First-principles data

1. intermetallic Co2AuCu3Sn6 (space group P312), +3.6% [11-20] uniaxial strain: DFT-PBEsol volume 18 Å³/atom
2. 2H-aluminum phosphide, under biaxial strain of -1% in the (0001) plane: DFT-PBEsol volume 20 Å³/atom
3. Ni2Cu3 (space group I4/mmm), +1% uniaxial strain along [110]: PET-OMAD-S (machine-learned potential) volume 11 Å³/atom
4. tantalum niobium tungsten carbide TaNb2WC4 (space group Pmm2), under biaxial strain of +3% in the (001) plane: MACE-MPA-0 (machine-learned potential) volume 12 Å³/atom